* potassium germyl (KGeH3) (space group P21/m): r²SCAN effective mass of electrons 0.61 mₑ
* CaInAlCl4F2 (space group C2): HISS (remark: doubtful) effective mass of electrons 1.68 mₑ
* Pb2AlNbO6 (space group Fm-3m): GGA-PBEsol effective mass of electrons 0.56 mₑ
* ordered Cs0.5K0.5AuF4 (space group Imm2): r²SCAN (remark: doubtful) effective mass of electrons 2.48 mₑ
* Mg4STeSe2 (space group Amm2): GGA-PBEsol effective mass of electrons 0.20 mₑ
* Li2RbPSe4 (space group I-42m): vdW-DF-C09 effective mass of electrons 0.55 mₑ
* SrGaSb (space group P3m1): TASK (remark: doubtful) effective mass of electrons 0.21 mₑ
* Mg4CdZnS6 (space group P2/m): GGA-PBEsol effective mass of electrons 0.30 mₑ
* ordered Mg0.8Cd0.2O (space group C2/m): SG4 effective mass of electrons 0.30 mₑ
* Al3GaGeAs2Se (space group Cm): AK13 effective mass of electrons 0.26 mₑ
* YAuO2 (space group R-3m): mBJ effective mass of electrons 0.47 mₑ
* ordered BeSe0.4Te0.6 (space group I-4m2): GGA-PBEsol effective mass of electrons 0.40 mₑ
* BaCa2O3 (space group Immm): MS1 effective mass of electrons 0.63 mₑ
* Sb2S5 (space group C2/c): r2SCAN+D3(BJ)-ATM (remark: doubtful: the gap is so narrow that the bands may be inverted) effective mass of electrons 0.15 mₑ
* Ag2MgSiS3Se (space group Cm): HLE16 effective mass of electrons 0.36 mₑ
* Ag2CdGeSe2S2 (space group P1): GGA-PBEsol effective mass of electrons 0.07 mₑ